r²SCAN+rVV10 gives Te [No. 166] (NM calculation) a volumetric mass density of 6.65 g/cm3, a cohesive energy of 2.44 eV per atom and an electronic density of states at the Fermi level N(EF) of 0.539 per eV per atom. Experiment gives Te (P3121) a cohesive energy of 196.7 kJ/mol, or 2.039 eV per atom (standard enthalpy of atomisation). Experiment gives Te (rhombic (as listed), metallic) a density of 6.25 g/cm³.